- InNb2O8Y [P2, no. 3]: LDA harmonic average of the effective mass of holes over crystal directions 1.788 m0
- AsCl5Cs2 [I4mm, no. 107]: TPSS harmonic average of the effective mass of holes over crystal directions 3.409 m0
- HgP4Sn2Zn [I-4, no. 82]: PBEsol (remark: doubtful: the gap is so narrow that the bands may be inverted) harmonic average of the effective mass of holes over crystal directions 0.060 m0
- HgMg2Te4Zn [R3m, no. 160]: PBEsol harmonic average of the effective mass of holes over crystal directions 0.170 m0, arithmetic mean of the Voigt and Reuss shear moduli 13.85 GPa, modulus of elasticity (Hill average) 37.27 GPa, elastic constant C11 62.17 GPa, elastic constant C12 30.25 GPa
- AlCl6Y [C2, no. 5]: r2SCAN+D3(BJ) (remark: doubtful) harmonic average of the effective mass of holes over crystal directions 1.941 m0
- F4In2Sn [I4/mmm, no. 139]: r2SCAN+rVV10 harmonic average of the effective mass of holes over crystal directions 1.032 m0, arithmetic mean of the Voigt and Reuss shear moduli 17.29 GPa, modulus of elasticity (Hill average) 44.46 GPa, elastic constant C11 55.54 GPa, elastic constant C12 37.36 GPa
- AlIn2N5Y2 [R-3m, no. 166]: LMBJ harmonic average of the effective mass of holes over crystal directions 0.731 m0
- BeZnTe2 [I-42d]: LDA harmonic average of the effective mass of holes over crystal directions 0.253 m0
- Mg2HgSTe2 [Imm2]: PBEsol harmonic average of the effective mass of holes over crystal directions 0.296 m0, arithmetic mean of the Voigt and Reuss shear moduli 12.78 GPa, modulus of elasticity (Hill average) 34.84 GPa, isotropic Poisson ratio (VRH) 0.363, longitudinal sound speed in the polycrystalline material 3.470 km s⁻¹
- AlCl6Lu [C2, no. 5]: TASK (remark: doubtful) harmonic average of the effective mass of holes over crystal directions 2.306 m0
- Al6BInN8 [P3m1, no. 156]: PBEsol harmonic average of the effective mass of holes over crystal directions 0.762 m0, arithmetic mean of the Voigt and Reuss shear moduli 61.70 GPa, modulus of elasticity (Hill average) 167.6 GPa, elastic constant C11 264.9 GPa, elastic constant C12 196.2 GPa
- Al6AsP5 [P-4m2, no. 115]: SCAN+rVV10 harmonic average of the effective mass of holes over crystal directions 0.384 m0